DFT results

[r²SCAN] Th7Ir3 in P63mc: net magnetic moment μ = 0.00 μB/atom
[r²SCAN] ScNi3Si2 in Pmmn: net magnetic moment μ = 0.00 μB/atom
[r²SCAN] Ru3Rh7 in P-6m2: net magnetic moment μ = 0.00 μB/atom
[HSE] SrZn2(AsO4)2 in P21/c: net magnetic moment μ = 0.00 μB/atom
[r²SCAN] SrI4 in C2/m: net magnetic moment μ = 0.00 μB/atom
[r²SCAN] ZrFeAl in Cmcm (remark: the magnetic order is undecided): net magnetic moment μ = 0.00 μB/atom
[r2SCAN+rVV10] NaInSn2 in P212121: net magnetic moment μ = 0.00 μB/atom
[r²SCAN] RbCaAg2Te4 in I4mm: net magnetic moment μ = 0.00 μB/atom